Computed values

According to HSE06, the Ti-C pair (Ti_Hf–C_O) in HfO2 [#29] (charge +1, spin 1/2, on the O site with 3 Hf at a mean 2.10 Å, about C1 symmetry, nucleus: Hf with 7 O at 2.04 to 2.42 Å, 3.23 Å from the atom with the most spin) (remark: this charge is never the stable one; the electron may be partly the host's own) has an atomic spin population (Voronoi partitioning) of 0.007 electrons, a s contribution to the site's PAW-sphere spin magnetisation of 0.001 electrons, a spin-up minus spin-down p occupation in the atom's PAW sphere of 0.001 electrons and a d-projected spin magnetization within the atom's PAW sphere of 0.004 electrons.

At the HSE06 level, an Ag atom occupying a Si lattice site (Ag_Si) in zinc-blende SiC (3C polytype, charge -1, spin 1, about C3v symmetry, nucleus: Ag with 4 C at 2.12 to 2.15 Å, part of the defect, 2.15 Å from the atom with the most spin) shows an atomic spin population (Voronoi partitioning) of 0.338 electrons, a s contribution to the site's PAW-sphere spin magnetisation of -0.007 electrons, a spin-up minus spin-down p occupation in the atom's PAW sphere of 0.050 electrons, a d-projected spin magnetization within the atom's PAW sphere of 0.200 electrons and a f component of the site's PAW-sphere spin magnetisation of 0.002 electrons.